Computed values

silicon carbide (P63mc), Cl substituting for C at the Si-core basal-plane 30° Shockley partial, 4H polytype, Burgers vector 1/3⟨1-100⟩, line along ⟨11-20⟩, glide plane (0001), core structure: glide set, with its core atoms paired along the line, one defect per 12.3 Å of line / r2SCAN / d_NN(Cl) at the dislocation core, q = +3 2.22 Å / Löwdin Q(Cl), core site, charge state +3 0.07 e / core-centre distance of the minimum-energy site, charge +3 2.8 Å / excess Voronoi volume of its most stable site in the clean dislocation core, for charge state +3 7.5 %